Relaxed structures from a DFT study of AlH(N(CH3)3) adsorbed on Al/Ru-terminated RuAl(110)

They can include metastable forms and reference structures, such as a clean host or a free molecule. Learned potentials proposed many of the starting structures, and made any amorphous part.

A slab (Al33C3H10NRu32), relaxed in rev-vdW-DF2 with the first 32 atoms held:
79
Lattice="10.3674 0 0 -3.4558 9.7744 0 0 0 25" pbc="T T F"
Ru 0.864 1.222 6
Al 3.456 1.222 6
Ru 6.048 1.222 6
Al 8.639 1.222 6
Al 0 3.665 6
Ru 2.592 3.665 6
Al 5.184 3.665 6
Ru 7.776 3.665 6
Ru -0.864 6.109 6
Al 1.728 6.109 6
Ru 4.32 6.109 6
Al 6.912 6.109 6
Al -1.728 8.553 6
Ru 0.864 8.553 6
Al 3.456 8.553 6
Ru 6.048 8.553 6
Al 0 0 8.116
Ru 2.592 0 8.116
Al 5.184 0 8.116
Ru 7.776 0 8.116
Ru -0.864 2.444 8.116
Al 1.728 2.444 8.116
Ru 4.32 2.444 8.116
Al 6.912 2.444 8.116
Al -1.728 4.887 8.116
Ru 0.864 4.887 8.116
Al 3.456 4.887 8.116
Ru 6.048 4.887 8.116
Ru -2.592 7.331 8.116
Al 0 7.331 8.116
Ru 2.592 7.331 8.116
Al 5.184 7.331 8.116
Ru 0.861 1.226 10.211
Al 3.447 1.21 10.162
Ru 6.042 1.215 10.212
Al 8.64 1.221 10.203
Al -0.007 3.671 10.221
Ru 2.588 3.66 10.215
Ru 7.764 3.674 10.221
Ru -0.865 6.119 10.212
Al 1.727 6.109 10.202
Ru 4.33 6.099 10.225
Al 6.918 6.119 10.204
Al 3.464 8.548 10.221
Al -1.722 8.561 10.217
Ru 0.868 8.551 10.211
Ru 6.057 8.555 10.212
Al 5.178 3.657 10.257
Ru 7.82 0.012 12.307
Ru 2.636 0.062 12.295
Al 6.894 2.432 12.287
Ru 9.487 2.417 12.302
Al -1.698 4.871 12.348
Ru 0.861 4.933 12.307
Al 3.454 4.863 12.303
Ru -2.581 7.347 12.299
Ru 2.573 7.305 12.301
Al -0.02 7.374 12.347
Al -3.408 9.769 12.348
Ru 4.249 2.343 12.356
Al 1.673 2.489 12.361
Ru 6.107 4.97 12.43
Al 5.159 7.354 12.35
Al 1.789 9.738 12.359
Al 5.176 3.605 14.125
H 6.285 5.213 14.095
H 7.205 2.387 15.927
H 5.004 1.348 16.089
N 5.371 3.435 16.135
H 7.365 4.159 16.083
H 3.557 2.352 16.332
C 6.818 3.277 16.443
H 5.396 5.536 16.409
H 3.777 4.782 16.51
C 4.616 2.24 16.598
C 4.837 4.665 16.776
H 6.958 3.165 17.532
H 4.725 2.132 17.69
H 4.936 4.591 17.872

A slab (Al33C3H10NRu32), relaxed in rev-vdW-DF2 with the first 32 atoms held:
79
Lattice="10.3674 0 0 -3.4558 9.7744 0 0 0 25" pbc="T T F"
Ru 0.864 1.222 6
Al 3.456 1.222 6
Ru 6.048 1.222 6
Al 8.639 1.222 6
Al 0 3.665 6
Ru 2.592 3.665 6
Al 5.184 3.665 6
Ru 7.776 3.665 6
Ru -0.864 6.109 6
Al 1.728 6.109 6
Ru 4.32 6.109 6
Al 6.912 6.109 6
Al -1.728 8.553 6
Ru 0.864 8.553 6
Al 3.456 8.553 6
Ru 6.048 8.553 6
Al 0 0 8.116
Ru 2.592 0 8.116
Al 5.184 0 8.116
Ru 7.776 0 8.116
Ru -0.864 2.444 8.116
Al 1.728 2.444 8.116
Ru 4.32 2.444 8.116
Al 6.912 2.444 8.116
Al -1.728 4.887 8.116
Ru 0.864 4.887 8.116
Al 3.456 4.887 8.116
Ru 6.048 4.887 8.116
Ru -2.592 7.331 8.116
Al 0 7.331 8.116
Ru 2.592 7.331 8.116
Al 5.184 7.331 8.116
Ru 0.875 1.213 10.22
Ru 6.051 1.227 10.215
Al 8.646 1.216 10.22
Al 0 3.666 10.203
Ru 2.598 3.673 10.211
Al 5.192 3.677 10.163
Ru 7.778 3.662 10.211
Ru -0.873 6.107 10.213
Al 1.719 6.114 10.22
Ru 4.315 6.111 10.211
Al 6.906 6.101 10.217
Al -1.734 8.543 10.204
Ru 6.048 8.543 10.212
Ru 0.854 8.563 10.226
Al 3.456 8.553 10.202
Al 3.461 1.23 10.258
Al 5.183 0.027 12.307
Al 10.337 0.016 12.347
Ru -0.849 2.471 12.302
Al 1.742 2.457 12.281
Ru 6.003 4.826 12.295
Ru 0.82 4.876 12.308
Al 8.592 4.892 12.348
Al 5.203 7.289 12.346
Ru 7.764 7.315 12.299
Ru 2.61 7.357 12.3
Ru 4.321 9.73 12.306
Al 6.965 2.4 12.361
Ru 4.388 2.544 12.357
Al 3.395 4.924 12.358
Al 0.024 7.309 12.351
Ru -0.923 9.693 12.431
Al 3.44 1.299 14.127
H -1.084 9.443 14.098
H 1.226 2.401 15.8
H 1.223 0.633 16.038
H 3.307 3.649 15.997
N 3.14 1.539 16.119
H 4.836 2.8 16.321
C 1.674 1.576 16.372
H -0.157 9.233 16.486
H 4.835 0.366 16.616
C 3.763 2.819 16.553
C 3.759 0.393 16.834
H 1.486 1.726 17.449
H 3.609 2.957 17.637
H 3.608 0.5 17.921

A slab (Al33C3H10NRu32), relaxed in rev-vdW-DF2 with the first 32 atoms held:
79
Lattice="10.3674 0 0 -3.4558 9.7744 0 0 0 25" pbc="T T F"
Ru 0.864 1.222 6
Al 3.456 1.222 6
Ru 6.048 1.222 6
Al 8.639 1.222 6
Al 0 3.665 6
Ru 2.592 3.665 6
Al 5.184 3.665 6
Ru 7.776 3.665 6
Ru -0.864 6.109 6
Al 1.728 6.109 6
Ru 4.32 6.109 6
Al 6.912 6.109 6
Al -1.728 8.553 6
Ru 0.864 8.553 6
Al 3.456 8.553 6
Ru 6.048 8.553 6
Al 0 0 8.116
Ru 2.592 0 8.116
Al 5.184 0 8.116
Ru 7.776 0 8.116
Ru -0.864 2.444 8.116
Al 1.728 2.444 8.116
Ru 4.32 2.444 8.116
Al 6.912 2.444 8.116
Al -1.728 4.887 8.116
Ru 0.864 4.887 8.116
Al 3.456 4.887 8.116
Ru 6.048 4.887 8.116
Ru -2.592 7.331 8.116
Al 0 7.331 8.116
Ru 2.592 7.331 8.116
Al 5.184 7.331 8.116
Ru 0.868 1.22 10.211
Al 3.464 1.216 10.22
Ru 6.057 1.224 10.213
Al 8.645 1.23 10.217
Al -0.009 3.654 10.163
Ru 2.586 3.658 10.21
Al 5.184 3.664 10.202
Ru 7.773 3.669 10.211
Ru -0.868 6.104 10.216
Ru 4.309 6.118 10.219
Al 6.905 6.115 10.221
Ru 0.874 8.542 10.227
Al -1.729 8.552 10.203
Al 3.462 8.562 10.205
Ru 6.046 8.562 10.212
Al 1.722 6.101 10.258
Ru 7.787 0.016 12.299
Al 10.347 0.042 12.347
Al 6.959 2.438 12.348
Ru -0.82 2.505 12.295
Ru 4.364 2.456 12.308
Al 3.44 4.875 12.278
Ru 6.032 4.86 12.301
Al 0 7.306 12.308
Al 5.213 7.314 12.346
Ru -2.594 7.376 12.307
Ru -0.882 9.749 12.301
Al 5.16 0.023 12.351
Al 1.789 2.407 12.358
Ru 0.795 4.787 12.357
Al 8.586 4.931 12.361
Ru 2.651 7.411 12.432
Al 1.736 6.036 14.13
H 2.845 7.638 14.099
H 3.824 4.616 15.69
H 4.102 6.364 15.922
H 1.585 3.694 15.98
N 2.078 5.751 16.111
C 3.535 5.496 16.283
H 0.228 4.757 16.418
H 2.253 7.826 16.497
C 1.299 4.572 16.574
H 0.606 7.158 16.704
C 1.676 6.967 16.864
H 3.757 5.316 17.349
H 1.5 4.391 17.644
H 1.865 6.822 17.941

A slab (Al33C3H10NRu32), relaxed in rev-vdW-DF2 with the first 32 atoms held:
79
Lattice="10.3674 0 0 -3.4558 9.7744 0 0 0 25" pbc="T T F"
Ru 0.864 1.222 6
Al 3.456 1.222 6
Ru 6.048 1.222 6
Al 8.639 1.222 6
Al 0 3.665 6
Ru 2.592 3.665 6
Al 5.184 3.665 6
Ru 7.776 3.665 6
Ru -0.864 6.109 6
Al 1.728 6.109 6
Ru 4.32 6.109 6
Al 6.912 6.109 6
Al -1.728 8.553 6
Ru 0.864 8.553 6
Al 3.456 8.553 6
Ru 6.048 8.553 6
Al 0 0 8.116
Ru 2.592 0 8.116
Al 5.184 0 8.116
Ru 7.776 0 8.116
Ru -0.864 2.444 8.116
Al 1.728 2.444 8.116
Ru 4.32 2.444 8.116
Al 6.912 2.444 8.116
Al -1.728 4.887 8.116
Ru 0.864 4.887 8.116
Al 3.456 4.887 8.116
Ru 6.048 4.887 8.116
Ru -2.592 7.331 8.116
Al 0 7.331 8.116
Ru 2.592 7.331 8.116
Al 5.184 7.331 8.116
Ru 0.859 1.215 10.213
Al 3.456 1.221 10.203
Ru 6.044 1.226 10.211
Al 8.63 1.209 10.162
Ru 2.579 3.673 10.223
Al 5.177 3.671 10.221
Ru 7.771 3.659 10.213
Ru -0.853 6.1 10.223
Al 1.735 6.119 10.203
Ru 4.319 6.118 10.212
Al 6.911 6.109 10.202
Al -1.72 8.548 10.221
Ru 0.873 8.555 10.212
Al 3.462 8.561 10.217
Ru 6.052 8.551 10.211
Al -0.006 3.657 10.257
Ru 2.636 0.012 12.307
Ru 7.819 0.062 12.295
Al 1.709 2.432 12.295
Ru 4.303 2.417 12.302
Al 3.486 4.872 12.349
Ru 6.045 4.933 12.307
Al 8.637 4.865 12.296
Ru 2.603 7.347 12.298
Ru 7.756 7.305 12.301
Al -0.025 7.353 12.349
Al 5.163 7.374 12.347
Al 1.775 9.769 12.348
Ru 9.432 2.342 12.354
Al 6.857 2.489 12.36
Ru 0.923 4.97 12.429
Al -3.395 9.737 12.36
Al -0.026 3.618 14.121
H 1.081 5.23 14.093
N -0.053 3.6 16.145
H -0.296 1.496 16.236
H 8.553 2.421 16.207
H 8.611 4.863 16.197
H -0.186 5.714 16.238
H 1.847 2.665 16.257
H 1.885 4.451 16.272
C -0.794 2.399 16.613
C 1.349 3.567 16.64
C -0.736 4.838 16.605
H -0.822 2.386 17.715
H 1.356 3.553 17.743
H -0.779 4.855 17.707

A slab (Al33C3H10NRu32), relaxed in rev-vdW-DF2 with the first 32 atoms held:
79
Lattice="10.3674 0 0 -3.4558 9.7744 0 0 0 25" pbc="T T F"
Ru 0.864 1.222 6
Al 3.456 1.222 6
Ru 6.048 1.222 6
Al 8.639 1.222 6
Al 0 3.665 6
Ru 2.592 3.665 6
Al 5.184 3.665 6
Ru 7.776 3.665 6
Ru -0.864 6.109 6
Al 1.728 6.109 6
Ru 4.32 6.109 6
Al 6.912 6.109 6
Al -1.728 8.553 6
Ru 0.864 8.553 6
Al 3.456 8.553 6
Ru 6.048 8.553 6
Al 0 0 8.116
Ru 2.592 0 8.116
Al 5.184 0 8.116
Ru 7.776 0 8.116
Ru -0.864 2.444 8.116
Al 1.728 2.444 8.116
Ru 4.32 2.444 8.116
Al 6.912 2.444 8.116
Al -1.728 4.887 8.116
Ru 0.864 4.887 8.116
Al 3.456 4.887 8.116
Ru 6.048 4.887 8.116
Ru -2.592 7.331 8.116
Al 0 7.331 8.116
Ru 2.592 7.331 8.116
Al 5.184 7.331 8.116
Ru 0.869 1.229 10.211
Al 3.465 1.234 10.162
Ru 6.051 1.218 10.211
Al 8.639 1.223 10.203
Al -0.009 3.671 10.221
Ru 2.587 3.667 10.211
Al 5.178 3.657 10.217
Ru 7.766 3.663 10.212
Ru -0.875 6.119 10.225
Al 1.728 6.109 10.203
Ru 4.321 6.1 10.212
Al 6.905 6.099 10.204
Al 3.462 8.547 10.221
Ru 6.059 8.544 10.221
Ru 0.868 8.558 10.215
Al -1.722 8.561 10.257
Al 0.017 0.012 12.286
Ru 7.792 0.027 12.302
Ru 4.276 2.382 12.295
Al 6.864 2.449 12.348
Ru 9.459 2.431 12.308
Al 3.476 4.844 12.347
Ru 0.883 4.913 12.301
Ru 6.036 4.871 12.298
Ru 2.595 7.286 12.307
Al 5.154 7.348 12.348
Al 0.001 7.355 12.303
Ru 2.662 0.101 12.355
Al 1.667 2.48 12.359
Al -1.704 4.864 12.35
Ru 7.716 7.249 12.431
Al 1.783 9.73 12.36
H 7.528 7.014 14.096
Al -1.719 8.614 14.124
H 10.103 0.14 15.895
H 1.97 1.102 16.07
H 6.423 8.151 16.059
N -1.926 8.804 16.131
H 3.377 0.051 16.345
H -2.028 6.708 16.422
C 6.996 9.014 16.421
H -0.385 7.405 16.536
C 2.319 0.202 16.594
C -1.443 7.562 16.788
H 6.848 9.138 17.507
H 2.198 0.324 17.683
H -1.551 7.648 17.882
